formula  symmetry  system  functional  result
SmSeF  P4/nmm  at the lattice parameters of SmSF  vdW-DF2  average DOS within approximately ±0.2 eV of the Fermi level 1.932 states/eV per atom; near-EF spin polarization 92.75 %; maximum spin magnetic moment on a single atom 5.113 μ_B
Pb3Zn2Te5  R-3m  -  PBEsol  average DOS within approximately ±0.2 eV of the Fermi level 0.106 states/eV per atom